Within r2SCAN+rVV10, the short-circuited Ir/PbTiO₃/Ir heterostructure (tetragonal P4mm film, all layers (001)-oriented) (17 cation planes thick, ending in TiO2, fcc Ir strained to fit the film, abrupt single-domain model, planes counted from the interface that the polarization points away from) (remark: not checked against measurements) is found to have a Fermi-level density of states of cation layer 7 of 0.00048 per eV per cation, a Fermi-level density of states of cation layer 8 of 0.00021 per eV per cation, a Fermi-level density of states of cation layer 9 of 0.015 per eV per cation, a Fermi-level density of states of cation layer 10 of 0.0011 per eV per cation, a Fermi-level density of states of cation layer 11 of 0.12 per eV per cation and a Fermi-level density of states of cation layer 12 of 0.0033 per eV per cation.
a tetragonal P4mm PbTiO₃(001) slab between two Co-terminated CoAl(001) contacts held at the same potential (thickness 17 cation planes, terminated by TiO₂, CoAl in the CsCl structure strained to match the ferroelectric, abrupt junctions, single-domain state, plane 1 at the interface that P points away from) was studied in r2SCAN+rVV10 (remark: not checked against measurements), where its Fermi-level density of states of cation layer 7 equals 9.7e-06 per eV per cation, its Fermi-level density of states of cation layer 8 equals 6.4e-06 per eV per cation, its Fermi-level density of states of cation layer 9 equals 1.1e-05 per eV per cation, its Fermi-level density of states of cation layer 10 equals 5.3e-05 per eV per cation, its Fermi-level density of states of cation layer 11 equals 0.00094 per eV per cation and its Fermi-level density of states of cation layer 12 equals 0.00053 per eV per cation.
Within r2SCAN+rVV10, a wurtzite Al₀.₆₇Sc₀.₃₃N(0001) film sandwiched between two Nb(110) electrodes under short-circuit boundary conditions (8 cation planes thick, ordered alloy with zigzag chains of the rarer cation, bcc Nb strained to fit the film, abrupt single-domain model, planes counted from the interface that the polarization points away from) (remark: not checked against measurements; the electrode is strained by up to 5.1%) is found to have a Fermi-level density of states of cation layer 7 of 0.012 per eV per cation and a Fermi-level density of states of cation layer 8 of 0.058 per eV per cation.
a tetragonal P4mm BaTiO₃(001) slab between two Rh-terminated RhAl(001) contacts held at the same potential (16 cation planes thick, ending in TiO2 below and BaO above, CsCl-type RhAl strained to fit the film, abrupt single-domain model, polarized toward the top interface, reached by spontaneous reversal from the opposite polarity, planes counted from the interface that the polarization points away from) was studied in r2SCAN+rVV10 (remark: not checked against measurements; the electrode is strained by up to 5.7%), where its Fermi-level density of states of cation layer 7 equals 3.5e-05 per eV per cation, its Fermi-level density of states of cation layer 8 equals 4.2e-07 per eV per cation, its Fermi-level density of states of cation layer 9 equals 6.8e-06 per eV per cation, its Fermi-level density of states of cation layer 10 equals 1.4e-07 per eV per cation, its Fermi-level density of states of cation layer 11 equals 6.5e-05 per eV per cation and its Fermi-level density of states of cation layer 12 equals 4.6e-06 per eV per cation.
Within r2SCAN+rVV10, a ferroelectric Pca2_1 ZrO₂(001) film sandwiched between Ti-terminated TiN(111) electrodes under short-circuit conditions (8-cation-layer single-domain film, rock-salt TiN electrodes strained to match it, atomically abrupt interfaces, polarization relative to the cubic fluorite phase, layers counted from the interface at the tail of the polarization vector) (remark: not checked against measurements) is found to have a Fermi-level density of states of cation layer 7 of 0.10 per eV per cation and a Fermi-level density of states of cation layer 8 of 0.33 per eV per cation.
a shorted thin-film capacitor of wurtzite-structured Al₀.₆₇Sc₀.₃₃N(0001) with Si-terminated CoSi₂(111) as top and bottom electrodes (8 cation planes thick, ordered alloy with zigzag chains of the rarer cation, fluorite-type CoSi2 strained to fit the film, abrupt single-domain model, polarized from bottom to top, with one N moved from the film's outermost layer into the electrode at the bottom interface, one per 83 Å², neutral cell, planes counted from the interface that the polarization points away from) was studied in r2SCAN+rVV10 (remark: not checked against measurements; an electrode reconstructed), where its Fermi-level density of states of cation layer 7 equals 0.0050 per eV per cation and its Fermi-level density of states of cation layer 8 equals 0.050 per eV per cation.
a tetragonal P4mm PbTiO₃(001) slab between two Ru-terminated RuAl(001) contacts held at the same potential (thickness 17 cation planes, terminated by TiO₂, RuAl in the CsCl structure strained to match the ferroelectric, abrupt junctions, single-domain state, plane 1 at the interface that P points away from) was studied in r2SCAN+rVV10 (remark: not checked against measurements; the electrode is strained by up to 8.0%), where its Fermi-level density of states of cation layer 7 equals 8.7e-06 per eV per cation, its Fermi-level density of states of cation layer 8 equals 2.1e-05 per eV per cation, its Fermi-level density of states of cation layer 9 equals 0.00038 per eV per cation, its Fermi-level density of states of cation layer 10 equals 0.00018 per eV per cation, its Fermi-level density of states of cation layer 11 equals 0.012 per eV per cation and its Fermi-level density of states of cation layer 12 equals 0.0011 per eV per cation.
a wurtzite Al₀.₆₇Sc₀.₃₃N(0001) film sandwiched between two Al(111) electrodes under short-circuit boundary conditions (8 cation planes thick, ordered alloy with zigzag chains of the rarer cation, fcc Al strained to fit the film, abrupt single-domain model, with 1/3 N removed and 1/3 O added for each outermost cation at its top interface, polarized away from the top interface, planes counted from the interface that the polarization points away from) was studied in r2SCAN+rVV10 (remark: not checked against measurements), where its Fermi-level density of states of cation layer 7 equals 0.0062 per eV per cation and its Fermi-level density of states of cation layer 8 equals 0.044 per eV per cation.